Computed values

- α-cristobalite SiO2(101) with 4.9 single silanols per nm², reaction O-H* + RuCp2 → O-Ru(C5H5)* + CpH (RuCp2 = bis(cyclopentadienyl)ruthenium), 1.63 nm² cell, gas at 10 Pa: transition-state theory on HSE06-D3(BJ)//r2SCAN+rVV10 (remark: r2SCAN+rVV10 missed its lab check on sticking probabilities; the product can fall back, so it assumes a further step that takes 1 s) base-10 logarithm of the per-site net rate in s⁻¹ at 150 °C, assuming no competing reactions -20.8, base-10 logarithm of the per-site net rate in s⁻¹ at 250 °C, assuming no competing reactions -15.9, base-10 logarithm of the per-site net rate in s⁻¹ at 350 °C, assuming no competing reactions -12.5, base-10 logarithm of the per-site net rate in s⁻¹ at 450 °C, assuming no competing reactions -10.1
- bare Cu(111), reaction Ir(MeCp)(chd) → C12H14Ir* + H* (by C-H scission; Ir(MeCp)(chd) = (1,3-cyclohexadiene)(methylcyclopentadienyl)iridium), 0.88 nm² cell: optB88-vdW//r2SCAN+rVV10 (remark: r2SCAN+rVV10 missed its lab check on barriers) activation energy from the adsorbed state 1.20 eV, ΔETS (vs. separated reactants) 0.38 eV
- amorphous HfO2 with 6.7 OH/nm², reaction [C5H7O2]* + MoCl5 → Cl* + [C5H7O2]MoCl4* at a full inhibitor layer of acetylacetone (enol) (bound by Hacac + OH* → C5H7O2* + H2O; 3.3 per nm²), supercell area 1.19 nm², p_gas = 10 Pa: transition-state theory on HSE06-D3(BJ)//r2SCAN+rVV10 (remark: not checked against measurements; an electron may have moved between the precursor and the surface; its electronic state is in doubt; one patch of a glass that a learned potential made; the adsorbed precursor is ionized, so this holds only at about one per cell; the product can fall back, so it assumes a further step that takes 1 s; with estimated vibrations) base-10 logarithm of the per-site net rate in s⁻¹ at 250 °C, assuming no competing reactions -13.7, base-10 logarithm of the per-site net rate in s⁻¹ at 400 °C, assuming no competing reactions -13.8, base-10 logarithm of the per-site net rate in s⁻¹ at 550 °C, assuming no competing reactions -13.8
- bare W(110), tricarbonyl(trimethylenemethane)ruthenium adsorbed on a full inhibitor layer of butanal (bound by butanal → C4H7O* + ½ H2; 4.0 per nm²), less one molecule per cell,, 1.48 nm² cell, gas at 10 Pa: transition-state theory on r2SCAN+rVV10 (remark: not checked against measurements; it binds more strongly between the inhibitors; with estimated vibrations) base-10 logarithm of the equilibrium fractional coverage of the intact adsorbate at 250 °C, without reactions -5.2
- pristine (100) surface of TiN, bis(ethylcyclopentadienyl)ruthenium adsorbed on a full inhibitor layer of diethyl disulfide (bound by Et2S2 → 2 C2H5S*; 2.8 per nm²), supercell area 1.78 nm², p_gas = 10 Pa: transition-state theory on optB88-vdW//r2SCAN+rVV10 (remark: not checked against measurements; its electronic state is in doubt; with estimated vibrations) base-10 logarithm of the equilibrium fractional coverage of the intact adsorbate at 250 °C, without reactions -7.2
- clean Ru(0001) surface, bis(ethylcyclopentadienyl)manganese adsorbed, 1.01 nm² supercell: transition-state theory on rev-vdW-DF2//r2SCAN+rVV10 (remark: this method missed its lab check on desorption; crowded by its periodic images; the adsorbed molecule has a nearly broken bond; the gas's spin state is unsure) Arrhenius activation energy of molecular desorption at 250 °C 4.34 eV, log10 of the molecular desorption rate constant in s⁻¹ at 150 °C -30.0, log10 of the molecular desorption rate constant in s⁻¹ at 250 °C -20.1, log10 of the molecular desorption rate constant in s⁻¹ at 350 °C -13.4, log10 of the molecular desorption rate constant in s⁻¹ at 450 °C -8.6
- H-terminated Si0.5Ge0.5(100)-(2×1) (one H per dimer atom), reaction PH2(tBu) → PH(tBu)* + H* (PH2(tBu) = (tert-butyl)phosphine), 1.22 nm² supercell: rev-vdW-DF2//r2SCAN+rVV10 (remark: r2SCAN+rVV10 missed its lab check on barriers; one random arrangement of the alloy) activation energy from the adsorbed state 0.81 eV, ΔETS (vs. separated reactants) 0.47 eV
- Mo native oxide, modeled as a-MoO3 with 4.1 OH/nm², reaction C6H11* + H2 → C6H12 + H* at a full inhibitor layer of 3-hexyne (bound by hexyne + H* → C6H11*; 2.7 per nm²), 1.46 nm² supercell: HSE06-D3(BJ)//r2SCAN+rVV10 (remark: r2SCAN+rVV10 missed its lab check on layers' densities and losses; one patch of a glass that a learned potential made) activation energy from the adsorbed state 1.75 eV, ΔETS (vs. separated reactants) 1.63 eV, reaction energy including product desorption, relative to the separated reactants -0.22 eV